Crystal  Space group  Functional  Remark  E_f [eV/atom]
ordered Ba0.5Ca0.5PbO3  P4/mmm  r2SCAN meta-GGA  doubtful: it includes the strain energy of another functional's geometry  -1.79